First-principles data

According to r2SCAN, interstitial H at the Σ11 (113)[1-10] symmetric tilt grain boundary in fluorite CoSi2 (most stable interstitial site, one solute atom per 0.94 nm²) (remark: not checked against measurements) has a solute segregation energy from a bulk interstitial position in CoSi₂ (negative for binding) of -0.51 eV.